DFT results

Crystal; Functional; Areal energy density of the interface [J/m2]
Y5Si3 contact to Si(001), with segregated Pt; r²SCAN; -0.21
ScB2 contact to 6H-SiC(0001); r²SCAN; 0.82
V2Ga5 contact to AlGaN2(0001); r²SCAN; 1.41
Ru2Si contact to AlGaN2(000-1); r²SCAN; 2.33
Ti3Pt contact to 3C-SiC(110); r²SCAN; 0.99
Ru2B3 contact to ZnO(0001); r²SCAN; 0.10
Ta2C on InGaP2(110); r²SCAN; 0.94
VIr3 contact to GaAs(110); r²SCAN; 0.87